| Formula | Symmetry | System | Method | Remark | Result | experiment |
|---|---|---|---|---|---|---|
| GaSe | - | two-dimensional (2D) nanosheet | PBEsol | - | calculated band gap E_g 2.10 eV | - |
| NbCrSe4 | Cmmm, #65 | - | MACE-MPA-0 (machine-learned potential) | - | lowest ω_opt(Γ) (< 0 if imaginary) 24.75 cm-1 | - |
| NiCoSrBaO5 | Pmmm, #47 | P = 4 GPa | PET-OMat-S (machine-learned potential) | - | volume 13.0 Å³/atom | - |
| Co5IrNb2 | Amm2, #38 | - | PBEsol | - | ρ_calc 11.47 g/cm^3; mean nearest-neighbour distance 2.492 Å; a-axis length 4.165 Å; b lattice parameter 5.218 Å; lattice parameter c 8.962 Å; ⟨d_NN⟩ (Nb site, 12-fold coordination) 2.602 Å | - |
| Ru2ScKO6 | I-42m, #121 | - | PBEsol | - | a-axis length 5.473 Å; lattice parameter c 7.463 Å; ρ_calc 5.678 g/cm^3; mean nearest-neighbour distance 2.026 Å | - |
| WNbCN | P3m1, #156 | (0001) in-plane biaxial strain of +2.4%, no out-of-plane cell relaxation | PBE | - | calculated band gap E_g 0.00 eV | - |
| Cu4PbBaO4 | I-4m2, #119 | - | MS2 | - | calculated band gap E_g 1.45 eV | - |
| Cr6PAs5 | R32, #155 | - | PBEsol | - | magnetic moment per atom 1.08 μB per atom | - |
| inverse spinel SnMg2O4 | Imma, #74 | - | PBE | - | enthalpy of formation -2.29 eV/atom | - |
| Cu6PtCo | P-6m2, #187 | - | MACE-MPA-0 (machine-learned potential) | - | enthalpy of formation 0.04 eV/atom | - |
| PbHgRu4 | P-6m2, #187 | - | WC | - | DOS near E_F (about ±0.2 eV) 1.259 states/eV per atom; spin polarization P close to the Fermi level -14.57 %; largest atomic spin magnetic moment 0.799 μB | - |
| Hf2BiKO6 | Pmm2, #25 | P = 7.5 GPa | PET-OMAD-S+D3(BJ) (machine-learned potential) | - | volume 13.0 Å³/atom | - |
| Ga5P4As | I-4, #82 | - | PET-OMat-S+D3(BJ) (machine-learned potential) | - | lowest ω_opt(Γ) (< 0 if imaginary) 101.5 cm-1 | - |
| rhombohedral V2O3 | - | +1.5% (0001) biaxial strain | PBEsol | - | a-axis length 4.852 Å; lattice parameter c 14.04 Å; ρ_calc 5.217 g/cm^3; mean nearest-neighbour distance 1.957 Å; minimum first-shell distance around O 1.957 Å; longest O–neighbour distance in the first coordination sphere 2.023 Å | unstrained V2O3 (R-3c): density = 4.84 g/cm³ (specific gravity); unstrained V2O3 (corundum, R-3c): a = 4.95, c = 14 Å |
| Y4Sb2O | I4/mmm, #139 | - | LAK | - | calculated band gap E_g 0.00 eV | - |
| Sn4Se5S3 | Cm, #8 | -1% (010) biaxial strain | r²SCAN | doubtful | hole eff. mass (directional harmonic avg.) 0.713 m_0 | - |